Simulation summary

| Crystal | Space group | System | Functional | Plasma energy of the free electrons [eV] |
|---|---|---|---|---|
| LiPd3Ge2O6 | C2/m | - | r2SCAN, from the optical spectrum | 3.76 |
| intermetallic Ni₂RhIr₂ | C2/m | - | r2SCAN+rVV10, from the optical spectrum | 4.61 |
| lithium boride Li₂B | Cmcm | - | r2SCAN, from the optical spectrum | 3.78 |
| Hf₇C₅Cl₄ | P3m1 | - | r2SCAN, from the optical spectrum | 2.68 |
| InAl2S4 | Fd-3m | - | r2SCAN, from the optical spectrum | 3.45 |
| NbO₂ (niobium dioxide) | Pbcn | - | r2SCAN+rVV10, from the optical spectrum | 2.18 |
| VRuRh3Ir | Amm2 | - | r2SCAN, from the optical spectrum | 5.66 |
| cesium cobalt niobium sulfide Cs₂Co₃NbS₄ | C222 | wavelength: 633, thickness: 10 | r2SCAN, from the optical spectrum | 1.42 |